With r2SCAN meta-GGA, we obtain for ScAlN2 in Pmc21 a maximum polar LO phonon wavenumber of 862 cm-1.

With r2SCAN meta-GGA, we obtain for NaScP2O7 in P21/c a maximum polar LO phonon wavenumber of 1281 cm-1.